First-principles data

Bi2Sr6AsS (space group P21/c) / r²SCAN+rVV10 / magnitude of the As quadrupole coupling constant: 40.3 MHz / highest pure quadrupole resonance frequency of arsenic: 22.4 MHz / V_zz(S): -1.91 ×10²¹ V/m² / asymmetry parameter η of the S EFG tensor: 0.86 / magnitude of the S quadrupole coupling constant: 3.21 MHz / highest pure quadrupole resonance frequency of sulfur: 1.79 MHz
SnMg2Cl6 (space group P-31m) / r²SCAN+rVV10 / V/N: 24.2 Å³/atom
LaSiBO5 (space group P3121) / r²SCAN shifted to the HSE06 gap / refractive index for 589 nm light polarised normal to the c axis: 1.74 / refractive index n_c at 589 nm: 1.75
KCoB4O6F3 (space group P21/c) / r²SCAN+U / spin splitting between the valence band edges: 0.24 eV / opposite-spin conduction band edge above the CBM: 2.06 eV